At the r2SCAN level, Ca2Al2Ga2SnGe (Cmm2) (2 + 2 superlattice) shows a formation energy of -0.22 eV per atom.